With PBEsol, we obtain for the ytterbium indium antimonide YbIn2Sb2 (P-3m1) a mass density of 7.177 g/cm3, an average nearest-neighbor distance ⟨dNN⟩ of 2.997 Å, an a-axis lattice constant of 4.497 Å, a unit-cell edge length c of 8.536 Å and a mean bond length between the In site and its 4 nearest neighbours of 3.073 Å.

With r²SCAN, we obtain for the potassium silver chloride KAgCl2 (P-3m1) a mass density of 3.540 g/cm3, an average nearest-neighbor distance ⟨dNN⟩ of 2.882 Å, an a-axis lattice constant of 4.094 Å, a unit-cell edge length c of 7.041 Å and a mean bond length between the K site and its 8 nearest neighbours of 3.202 Å.

Calculations on InLiO (P-42m) with PBEsol yield a mass density of 4.658 g/cm3, an average nearest-neighbor distance ⟨dNN⟩ of 1.993 Å, an a-axis lattice constant of 4.802 Å, a unit-cell edge length c of 8.518 Å and a mean bond length between the Li site and its 2 nearest neighbours of 1.847 Å.

In the lab, VO2 (P21/c) shows a density of 4.65 g/cm³ (specific gravity). Calculations on the vanadium oxide VO2 (Pnma) with PBE yield a mass density of 2.859 g/cm3, an average nearest-neighbor distance ⟨dNN⟩ of 1.799 Å, an a-axis lattice constant of 5.927 Å, a b lattice parameter of 3.845 Å, a unit-cell edge length c of 8.456 Å and a closest interatomic contact involving vanadium of 1.762 Å.